Simulation summary

## clean p(2×2)-reconstructed Si₀.₅Ge₀.₅(100) surface with asymmetric dimers, surface Si atom (bonded to Si and 2 Ge, and to O of the adsorbate; 0.5 Å below the adsorbate-free surface's top heavy atom) beside intact adsorbed O3, coverage 0.82 per nm²
r2SCAN+rVV10 results
remark: one random arrangement of the alloy; at best metastable, as a reacted form is lower
Si-Si bond distance: 2.36 angstrom
distance from Si to its nearest bonded Ge neighbour: 2.40 angstrom
length of the longest silicon–germanium bond: 2.42 angstrom
surface–adsorbate Si–O bond length: 1.69 angstrom